Simulation summary

| compound | space group | theory | remark | ΔEf [eV atom⁻¹] |
|---|---|---|---|---|
| TaRb₃Se₄ | I4̄3m | DFT-PBEsol | - | -1.06 |
| Zn₅CdO₆ | P3m1 | PBEsol+D3 | doubtful: it includes the strain energy of another functional's geometry | -1.38 |